Relaxed structures from a DFT study of the reaction Si3H8* + Cl* → SiH3SiH2SiH2* + HCl* on Si-terminated Mo3Si(110) precovered with 8.9 Cl per nm²

They can include metastable forms and reference structures, such as a clean host or a free molecule. Learned potentials proposed many of the starting structures, and made any amorphous part.

A slab (Cl12Mo48Si24), relaxed in rev-vdW-DF2 with the first 32 atoms held:
84
Lattice="11.9807 0 0 -3.9936 11.2955 0 0 0 25" pbc="T T F"
Si 5.99 0 6
Si 9.984 1.412 6
Si 1.997 2.824 6
Si 5.99 4.236 6
Si -1.997 5.648 6
Si 1.997 7.06 6
Si 5.99 8.472 6
Si -1.997 9.884 6
Mo 0.499 0.706 6.865
Mo 3.494 0.706 6.865
Mo -0.499 3.53 6.865
Mo 8.486 3.53 6.865
Mo 4.493 6.354 6.865
Mo 7.488 6.354 6.865
Mo 0.499 9.178 6.865
Mo 3.494 9.178 6.865
Mo 7.987 0.706 7.729
Mo 5.99 2.118 7.729
Mo 3.994 3.53 7.729
Mo 1.997 4.942 7.729
Mo 0 6.354 7.729
Mo -1.997 7.766 7.729
Mo 7.987 9.178 7.729
Mo 5.99 10.589 7.729
Mo 1.498 2.118 8.594
Mo 10.483 2.118 8.594
Mo 6.489 4.942 8.594
Mo 9.485 4.942 8.594
Mo 2.496 7.766 8.594
Mo 5.491 7.766 8.594
Mo -1.498 10.589 8.594
Mo 1.498 10.589 8.594
Si 3.978 1.422 9.417
Si 8.001 2.845 9.431
Si -0.024 4.231 9.44
Si 3.98 5.658 9.444
Si -0.004 8.446 9.432
Si 4.002 9.848 9.429
Si 7.983 11.275 9.429
Si 7.99 7.057 9.462
Mo 9.461 0.618 10.281
Mo 6.531 0.809 10.254
Mo 5.415 3.487 10.316
Mo 2.504 3.595 10.309
Mo 1.467 6.304 10.344
Mo -2.508 9.129 10.325
Mo -1.479 6.362 10.401
Mo 6.581 9.239 10.385
Mo 1.978 0.69 11.123
Mo 9.955 3.45 11.138
Mo 7.933 4.93 11.127
Mo 1.999 9.217 11.119
Mo 0.005 10.627 11.096
Mo -0.029 2.069 11.165
Mo 5.984 6.325 11.155
Mo 4.009 7.739 11.172
Mo 4.392 10.537 11.937
Mo 4.385 2.063 12.009
Mo 7.465 2.188 12.015
Mo 0.4 4.747 12.038
Mo -0.358 7.95 12.018
Mo 3.576 5.008 12.07
Mo 8.509 7.693 12.073
Mo 7.671 10.778 12.222
Si 5.979 0.177 12.633
Si 9.909 1.273 12.751
Si 1.983 2.815 12.781
Si 6.2 8.365 12.787
Si -1.874 9.916 12.833
Si 5.838 4.151 12.856
Si 1.811 6.72 12.877
Si -1.661 6.055 13.069
Cl 8.962 4.315 13.302
Cl 3.257 8.809 13.37
Cl 0.606 7.871 14.401
Cl -0.293 4.792 14.487
Cl 3.169 5.798 14.462
Cl 8.997 7.092 14.579
Cl 7.641 10.856 14.554
Cl 9.155 1.642 14.711
Cl 2.094 2.42 14.835
Cl 5.838 8.156 14.835
Cl -1.269 10.311 14.812
Cl 6.205 4.367 14.918
